According to HSE06, HfTi3Sn4O12 (space group I4mm) has a calculated energy band gap of 2.49 eV. At the HSE06 level, Sr2BN2Br (space group R-3m, rhombohedral) shows a calculated energy band gap of 3.54 eV. According to r2SCAN, Hf2TaVN2 (space group P4mm, tetragonal) has a calculated energy band gap of 0.00 eV. According to HSE06, Tm6MnGe2S14 (space group P3, trigonal) (remark: 4f levels left out) has a calculated energy band gap of 2.40 eV.